Simulation summary

| Compound | Symmetry | Theory | Remark | n at 193 nm |
|---|---|---|---|---|
| W4Ta7Mo5 | P-43m | MS2 | doubtful | 1.188 |